Computed values

crystal	system	functional	remark	surface stress f along the 5.27 Å cell axis (f > 0 for tension) [N/m]	in-plane surface stress normal to the 5.27 Å lattice vector (positive = tensile) [N/m]	absolute shear surface stress along the 5.27 Å lattice vector [N/m]
freestanding Hf0.5Zr0.5O2 membrane with (110) faces and 8 cation layers, derived from the monoclinic P21/c polymorph	Hf/Zr on alternate atomic planes, both surfaces substituted, each with 1 × (3 O → 2 N) per 38 Å² cell	r2SCAN+rVV10	not checked against measurements	-1.71	3.81	0.56